Computed values

Calculations on LiZrRhSn (F-43m) with SevenNet-l3i5 (machine-learned potential) yield a formation enthalpy of -0.71 eV/atom.
With DFT-r2SCAN, we obtain for trigonal scandium hafnium niobium oxide ScHfNbO6 (P-31c, trigonal) (remark: doubtful) a me* of 1.64 m₀.
With r²SCAN+D3(BJ), we obtain for rhombohedral beryllium mercury zinc telluride BeHg2Zn2Te5 (R3m, rhombohedral) a computed band gap of 0.77 eV.
Calculations on orthorhombic TeSO4 (Ima2, orthorhombic) with DFT-HSE06 yield a computed band gap of 4.42 eV.
Calculations on monoclinic Zn7Se2S4Te (Cm, monoclinic) with DFT-HSE06 yield a crystal density of 4.696 g/cc, a mean NN distance of 2.392 Å, a cell length a of 28.32 Å, a unit-cell edge length b of 3.968 Å, a unit-cell edge length c of 5.593 Å and an angle between the a and c axes of the conventional cell of 101.4 °.
Calculations on orthorhombic Ti2VGe2Si4 (C222, orthorhombic) with MACE-MPA-0 (machine-learned potential) yield a frequency of the lowest Γ-point optical mode (negative values denote imaginary frequencies) of 139.2 cm⁻¹.
With DFT-HSE06, we obtain for tetragonal bismuth oxyselenide (I4/mmm, tetragonal) (+1.5% uniaxial strain along [001]) a computed lowest direct bandgap of 2.279 eV.
With DFT-PBEsol, we obtain for chalcopyrite cadmium germanium arsenide (I-42d, tetragonal) a V/N of 25.0 Å^3/atom.